Computed values

ordered ZnSe0.5S0.5 in No. 160, neutral Se vacancy (V_{Se}), in the selenium-rich limit | r2SCAN meta-GGA | unrelaxed formation energy 4.50 eV | change of net moment 0.0 μB
LaPdIn4 in No. 63, neutral In vacancy (V_{In}), 4c site (0, 0.57, 0.25), under In-rich conditions | r2SCAN meta-GGA | unrelaxed formation energy 1.16 eV | change of net moment 0.0 μB
τ7-Fe2Al3Si3, neutral Al vacancy (V_{Al}), in the aluminum-rich limit, 4e position at fractional coordinates 0.49, 0.05, 0.17 | r2SCAN meta-GGA (remark: ends as Si on Al's site beside a vacancy of Si) | unrelaxed formation energy 2.13 eV | change of net moment 0.0 μB
Ti4GeSi7 in P-1, neutral Ge vacancy, Ge-rich | r2SCAN meta-GGA | unrelaxed formation energy 1.15 eV | change of net moment 0.0 μB
Sc5Sb3S in P63/mcm, neutral S vacancy, S-rich | r2SCAN meta-GGA | unrelaxed formation energy 3.67 eV | change of net moment 0.0 μB
ordered Hf0.75Zr0.25O2 in No. 1, neutral Hf vacancy (V_{Hf}), under Hf-rich growth conditions, 1a site at x = 0.53, y = 0.5, z = 0.94 | r2SCAN meta-GGA | unrelaxed formation energy 18.75 eV | change of net moment 2 μB
ScZrN2 in No. 123, neutral N vacancy (V_{N}), N-rich growth, Wyckoff site 1b at x = 0, y = 0, z = 0.5 | r2SCAN meta-GGA | unrelaxed formation energy 4.48 eV | change of net moment 0.0 μB
NiRhP in No. 129, neutral P vacancy (V_{P}), in the phosphorus-rich limit | r2SCAN meta-GGA | unrelaxed formation energy 4.06 eV | change of net moment 0.0 μB
Gd2ReO5 in No. 85, neutral Re vacancy (V_{Re}), 2c site (0.25, 0.25, 0.54), under Re-rich conditions | r2SCAN meta-GGA | unrelaxed formation energy 9.99 eV | change of net moment 1 μB
ruthenium dioxide in No. 136, neutral Ru vacancy (V_{Ru}), in the ruthenium-rich limit | r2SCAN meta-GGA | unrelaxed formation energy 6.00 eV | change of net moment 1.4 μB
MnH2CPO6 in No. 12, neutral C vacancy (V_{C}), in the carbon-rich limit | r²SCAN+U | unrelaxed formation energy 8.46 eV | change of net moment 0.0 μB
SbAsSe3 in Pnma, neutral Sb vacancy, Sb-rich | r²SCAN+rVV10 | unrelaxed formation energy 3.07 eV